Simulation summary

Calculations on SrNdCuGaO₅ [No. 8] with r²SCAN (remark: 4f moments left out) yield a net moment of 0.00 μB per atom.
Calculations on rock-salt ZrC with r²SCAN yield an energy of formation of -1.00 eV per atom. When it is measured, the formation enthalpy is -48.5 kcal/mol (298 K).